First-principles data

gaseous Cr(CO)5(PF3) / PBE0-D3(BJ) / coordination bond length Cr-C, central atom to ligand: 1.885 Å / coordination bond length Cr-P, central atom to ligand: 2.204 Å / IAO net atomic charge on the central chromium atom: 0.19 e / central-atom Cr charge from Bader charge analysis: 1.07 e
gaseous CrCp⁻, septet, anion of: (cyclopentadienyl)chromium / ωB97X-D3(BJ) / center-to-ligand Cr-C separation: 2.498 Å